Calculated properties

| formula | symmetry | functional | result |
|---|---|---|---|
| lanthanum yttrium indium nitride (LaY2InN) | P4/mmm | r2SCAN | La 5d electron count per atom (filled states) 2.1; La 5d-band center vs. EF (occupied states) -2.17 eV; La 4f electron count per atom (filled states) 0.2; La 4f-band center vs. EF (occupied states) -2.33 eV; Y 4d electron count per atom (filled states) 1.8; Y 4d-band center vs. EF (occupied states) -2.08 eV |
| protactinium plutonium oxide (Pa3PuO8) | Pm-3m | r2SCAN+U | Pu 5f electron count per atom (filled states) 5.2; Pu 5f-band center vs. EF (occupied states) -1.76 eV; O 2p electron count per atom (filled states) 4.6; O 2p-band center vs. EF (occupied states) -5.84 eV |
| sodium cerium copper sulfide (Na2CeCu2S4) | C2/m | r2SCAN | Ce 5d electron count per atom (filled states) 2.3; Ce 4f electron count per atom (filled states) 1.0; VBM-referenced center of mass of the occupied Ce 4f partial DOS -1.34 eV; Cu 3d electron count per atom (filled states) 9.7; VBM-referenced center of mass of the occupied Cu 3d partial DOS -2.20 eV; S 3p electron count per atom (filled states) 4.8 |
| K3La2PuS6 | C2/m | r2SCAN+rVV10 | Pu 5f electron count per atom (filled states) 5.3; VBM-referenced center of mass of the occupied Pu 5f partial DOS -0.54 eV; S 3p electron count per atom (filled states) 4.9; VBM-referenced center of mass of the occupied S 3p partial DOS -2.48 eV |
| Sr-Mg-Ga compound Sr4MgGa2 | R-3m | r2SCAN | Ga 4s electron count per atom (filled states) 1.7; Ga 4s-band center vs. EF (occupied states) -5.55 eV; Ga 4p electron count per atom (filled states) 3.5; Ga 4p-band center vs. EF (occupied states) -0.81 eV |
| ScNbFe4 | F-43m | r2SCAN | Sc 3d electron count per atom (filled states) 1.9; Sc 3d-band center vs. EF (occupied states) -2.14 eV; Nb 4d electron count per atom (filled states) 4.3; Nb 4d-band center vs. EF (occupied states) -2.52 eV; Fe 3d electron count per atom (filled states) 6.8; Fe 3d-band center vs. EF (occupied states) -2.60 eV |
| LuMnO3 | Pnma | r2SCAN+U | O 2p electron count per atom (filled states) 5.0; VBM-referenced center of mass of the occupied O 2p partial DOS -4.00 eV |
| Zn2NF | Pna2_1 | r2SCAN | Zn 3d electron count per atom (filled states) 9.9; VBM-referenced center of mass of the occupied Zn 3d partial DOS -5.29 eV; N 2p electron count per atom (filled states) 4.9; VBM-referenced center of mass of the occupied N 2p partial DOS -2.39 eV; F 2p electron count per atom (filled states) 5.8; VBM-referenced center of mass of the occupied F 2p partial DOS -4.10 eV |
| lanthanum rhodium copper germanide (La2Rh2CuGe3) | Amm2 | r2SCAN | La 5d electron count per atom (filled states) 2.1; La 5d-band center vs. EF (occupied states) -2.54 eV; La 4f electron count per atom (filled states) 0.2; La 4f-band center vs. EF (occupied states) -1.94 eV; Rh 4d electron count per atom (filled states) 8.3; Rh 4d-band center vs. EF (occupied states) -2.97 eV |
| C18H18N2O | P21 | r2SCAN+rVV10 | N 2p electron count per atom (filled states) 3.5; VBM-referenced center of mass of the occupied N 2p partial DOS -5.12 eV |
| vanadium molybdenum telluride (V2MoTe6) | C2/m | r2SCAN+rVV10 | V 3d electron count per atom (filled states) 3.9; V 3d-band center vs. EF (occupied states) -1.88 eV; Mo 4d electron count per atom (filled states) 5.4; Mo 4d-band center vs. EF (occupied states) -2.51 eV; Te 5s electron count per atom (filled states) 1.8; Te 5s-band center vs. EF (occupied states) -11.38 eV |
| FrMnFeF6 | Imma | r2SCAN+U | Mn 3d electron count per atom (filled states) 5.1; VBM-referenced center of mass of the occupied Mn 3d partial DOS -2.29 eV; Fe 3d electron count per atom (filled states) 5.5; VBM-referenced center of mass of the occupied Fe 3d partial DOS -7.68 eV; F 2p electron count per atom (filled states) 5.7; VBM-referenced center of mass of the occupied F 2p partial DOS -5.03 eV |
| Rb2UO2F4 | C2/m | r2SCAN | Rb 4p electron count per atom (filled states) 6.0; VBM-referenced center of mass of the occupied Rb 4p partial DOS -8.00 eV; U 6d electron count per atom (filled states) 1.6; VBM-referenced center of mass of the occupied U 6d partial DOS -3.07 eV; U 5f electron count per atom (filled states) 2.6; VBM-referenced center of mass of the occupied U 5f partial DOS -1.53 eV |
| Y2CP | P1 | r2SCAN | Y 4d electron count per atom (filled states) 2.0; Y 4d-band center vs. EF (occupied states) -3.16 eV; C 2p electron count per atom (filled states) 3.2; C 2p-band center vs. EF (occupied states) -4.19 eV; P 3p electron count per atom (filled states) 3.9; P 3p-band center vs. EF (occupied states) -3.16 eV |
| RhSbTe | Pca2_1 | r2SCAN | Te 5s electron count per atom (filled states) 1.8; VBM-referenced center of mass of the occupied Te 5s partial DOS -11.64 eV; Te 5p electron count per atom (filled states) 4.1; VBM-referenced center of mass of the occupied Te 5p partial DOS -3.40 eV |
| LaAgOS | P4/nmm | r2SCAN | O 2p electron count per atom (filled states) 4.7; VBM-referenced center of mass of the occupied O 2p partial DOS -2.69 eV; S 3p electron count per atom (filled states) 4.9; VBM-referenced center of mass of the occupied S 3p partial DOS -2.39 eV |
| Ba4AuAsO | Cmcm | r2SCAN+rVV10 | As 4p electron count per atom (filled states) 4.8; As 4p-band center vs. EF (occupied states) -1.91 eV; O 2p electron count per atom (filled states) 5.3; O 2p-band center vs. EF (occupied states) -3.73 eV |
| La2CuHfS5 | Cmc21 | r2SCAN | La 5d electron count per atom (filled states) 1.8; La 4f electron count per atom (filled states) 0.2; La 4f-band center vs. EF (occupied states) -3.26 eV; Cu 3d electron count per atom (filled states) 9.7; Cu 3d-band center vs. EF (occupied states) -3.57 eV; Hf 5d electron count per atom (filled states) 2.8 |
| Y-Pd-In compound YPd3In2 | P-3m1 | r2SCAN | Y 4d electron count per atom (filled states) 2.0; Y 4d-band center vs. EF (occupied states) -2.87 eV; Pd 4d electron count per atom (filled states) 9.3; Pd 4d-band center vs. EF (occupied states) -3.26 eV; In 5s electron count per atom (filled states) 1.1; In 5s-band center vs. EF (occupied states) -6.28 eV |
| Zr-Ir-Pt compound Zr6IrPt | I4/mmm | r2SCAN | Zr 4d electron count per atom (filled states) 3.1; Zr 4d-band center vs. EF (occupied states) -1.70 eV; Ir 5d electron count per atom (filled states) 8.0; Ir 5d-band center vs. EF (occupied states) -3.06 eV; Pt 5d electron count per atom (filled states) 8.9; Pt 5d-band center vs. EF (occupied states) -4.05 eV |
| TiNbMnFe | F-43m | r2SCAN | Ti 3d electron count per atom (filled states) 2.9; Ti 3d-band center vs. EF (occupied states) -2.38 eV; Nb 4d electron count per atom (filled states) 4.4; Nb 4d-band center vs. EF (occupied states) -2.97 eV; Mn 3d electron count per atom (filled states) 6.0; Mn 3d-band center vs. EF (occupied states) -1.85 eV |
| scandium hafnium aluminum nitride (Sc4Hf2Al3N3) | C2/c | r2SCAN | Sc 3d electron count per atom (filled states) 1.7; Sc 3d-band center vs. EF (occupied states) -2.22 eV; Hf 5d electron count per atom (filled states) 2.7; Hf 5d-band center vs. EF (occupied states) -2.75 eV; Al 3p electron count per atom (filled states) 2.3; Al 3p-band center vs. EF (occupied states) -2.20 eV |
| Mn2ZnGe | P4/mmm | r2SCAN | Ge 4p electron count per atom (filled states) 3.6; Ge 4p-band center vs. EF (occupied states) -3.85 eV |
| Ba2Pd4GeSb3 | P-4m2 | r2SCAN | Ba 5p electron count per atom (filled states) 6.0; Ba 5p-band center vs. EF (occupied states) -13.34 eV; Pd 4d electron count per atom (filled states) 9.4; Pd 4d-band center vs. EF (occupied states) -3.14 eV; Ge 4s electron count per atom (filled states) 1.7; Ge 4s-band center vs. EF (occupied states) -8.01 eV |